Compound  Space group  Case  Functional  Remark  Result  experiment
Bi3SbTe6  #6  2D form, 2 layers  rev-vdW-DF2  doubtful  electron affinity 4.62 eV  -
Hf3W3Sb2  R32  Ge substituting for Sb, 25% Ge  DFT (PBE)  -  DOS within ~0.4 eV of EF 0.598 states/eV per atom  -
TiZrS3Se  #156  substitutional I on the Se site, 1 in 4  PET-OMat-S+D3(BJ) (machine-learned potential)  -  substitution energy E_sub -0.29 eV  -
B1 hafnium nitride(001)  -  6.8 Å film  revPBE  -  WF 2.26 eV  HfN (Fm-3m): work function 3.7 eV